Computed values

crystal; symmetry; system; method; remark; result
Y₄Ti₃SnO₁₄; R3̄m; -; DFT (LDA); doubtful: it includes the strain energy of another functional's geometry; enthalpy of formation -3.57 eV/atom
LiAlW₂O₈; P2; neutral aluminum self-interstitial (Alᵢ), 24-atom host supercell; HSE06@PBE; -; "calculated largest energy gap near the Fermi level 2.462 eV; calculated gap between the highest occupied and lowest unoccupied levels 0.756 eV; net spin magnetic moment per cell 1.001 μ_B; highest spin magnetic moment among all atomic sites 0.205 μ_B"
TaRu₃; Pm3̄m; -; DFT-PBEsol; -; "DOS within ~0.2 eV of EF 1.097 states/eV per atom; mean Fermi velocity ⟨vF⟩ 4.884 10⁵ m/s"
SnSSe; P3̄m1; arsenic replacing selenium (AsSe), 1/8 substitution; PBE+D3(BJ); -; "unit-cell parameter a 3.736 Å; ⟨dNN⟩ (dopant site, 3-fold coordination) 2.749 Å; volume change per atom -0.592 %"
ordered Hf₀.₄Zr₀.₆N; C2/m; neutral nitrogen self-interstitial (Nᵢ), 30-atom supercell, elemental reference states; DFT-PBE; -; formation enthalpy 2.90 eV
Co₃Ir; Pm3̄m; -; DFT-PBEsol; -; "mass density 13.72 g/cc; average nearest-neighbour interatomic distance 2.509 Å; unit-cell parameter a 3.548 Å; average bond length from Ir to its 12 closest atoms 2.509 Å; average bond length from Co to its 12 closest atoms 2.509 Å"
Cs₂FI; R3̄m; (112̄0) surface, slab thickness = 9.6 Å; SevenNet-0 (machine-learned potential); -; surface energy per unit area 0.04 J m⁻²
defect chalcopyrite CdGa2S4; I-4; Sb substituting for Cd, 1 in 5; DFT-PBE; -; "net spin magnetic moment per cell 1 μ_B; highest spin magnetic moment among all atomic sites 0.510 μ_B"